* c-BN, boron-site manganese (MnB), charge +1, spin 1/2, about D2d symmetry, nucleus: B with 4 N at 1.55 to 1.57 Å, 4.44 Å from the atom with the most spin, mean of 4 alike: HSE (remark: in a test radical the isotropic part was over 25% off the all-electron value) principal ¹¹B hyperfine coupling constant of smallest magnitude 0.02 MHz, principal ¹¹B hyperfine coupling constant with the second-largest absolute value 0.12 MHz, boron-11 HFC principal value (largest in magnitude) 0.91 MHz, part of the ¹¹B hyperfine constant a_iso due to core-electron spin polarization -0.01 MHz